* ordered Mg₀.₂₅Cd₀.₇₅S (R3m): GGA-PBEsol theoretical width of the largest electronic gap close to EF 1.341 eV, theoretical HOMO-LUMO energy gap ΔEHL 1.341 eV
* ordered In₀.₅Al₀.₅N (Pmn2₁): GGA-PBEsol theoretical width of the largest electronic gap close to EF 1.066 eV, theoretical HOMO-LUMO energy gap ΔEHL 1.066 eV; vs experiment: In0.5Al0.5N (alloy, wurtzite, P63mc): optical gap = 2.56 eV (film, sputtered on sapphire, degenerate n-type 10^20-10^21 cm-3, Burstein-Moss shifted)
* Al₆P₅As (P3m1), neutral P monovacancy (site 2 of 5), simulation box of 36 atoms: PBEsol0 (remark: doubtful) theoretical width of the largest electronic gap close to EF 0.720 eV, total spin magnetic moment of the cell 1 μ_B
* scheelite-type BaWO4 (I41/a), Sr substituting for Ba, 1 in 4: DFT-LDA theoretical width of the largest electronic gap close to EF 4.453 eV, theoretical HOMO-LUMO energy gap ΔEHL 4.453 eV
* ordered Na₀.₅Li₀.₅TaO₃ (R3), Nb on the Ta site (site 1 of 2), 1-in-8 replacement: GGA-PBE theoretical width of the largest electronic gap close to EF 3.281 eV, theoretical HOMO-LUMO energy gap ΔEHL 3.281 eV
* AlBN₂ (P3m1), with -1.6% equibiaxial strain applied parallel to (0001): HSE theoretical width of the largest electronic gap close to EF 5.249 eV, theoretical HOMO-LUMO energy gap ΔEHL 5.249 eV
* ordered In₀.₇₅Ga₀.₂₅P₀.₇₅As₀.₂₅ (Pmm2), Cd on the In site (next to 1 As and 3 P), Cd doping level: 16.7%: LDA (VWN) theoretical width of the largest electronic gap close to EF 0.228 eV, theoretical HOMO-LUMO energy gap ΔEHL 0.000 eV
* hafnium orthosilicate (F-43m): GGA-PBE theoretical width of the largest electronic gap close to EF 5.756 eV, theoretical HOMO-LUMO energy gap ΔEHL 5.756 eV; vs experiment: HfSiO4 (amorphous): band gap = 6.0 eV
* ordered Hf₀.₂₅Ti₀.₇₅O₂ (P2/m): PBEsol0 theoretical width of the largest electronic gap close to EF 4.215 eV, theoretical HOMO-LUMO energy gap ΔEHL 4.215 eV
* ordered MoS₀.₅Se₁.₅ (P3m1), neutral antisite S on the Se sublattice (site 1 of 3), simulation box of 24 atoms: PBE+D3(BJ) theoretical width of the largest electronic gap close to EF 0.712 eV, theoretical HOMO-LUMO energy gap ΔEHL 0.712 eV
* ordered Mg₀.₅Cd₀.₅S (R3m): revPBE+D3 theoretical width of the largest electronic gap close to EF 1.980 eV, theoretical HOMO-LUMO energy gap ΔEHL 1.980 eV
* Ba₂SrHf₃O₉ (Cmmm), F on the O site (site 2 of 4), F doping level: 5.56%: optB88-vdW theoretical width of the largest electronic gap close to EF 3.711 eV, theoretical HOMO-LUMO energy gap ΔEHL 0.000 eV